| formula | symmetry | system | functional | result |
|---|---|---|---|---|
| tetragonal VIrO4 | P-421m | - | PBE | density ρ 8.120 g/cm3; mean NN distance 1.904 Å; unit-cell edge length a 4.656 Å; unit-cell parameter c 5.795 Å; mean distance d_avg of the 6 nearest atoms from the Ir site 2.036 Å |
| trigonal TiMoTe4 | P-3m1 | lattice fixed to that of HfTiTe4 | optB88-vdW | density of states within about 0.2 eV of the Fermi energy 0.611 states/eV per atom |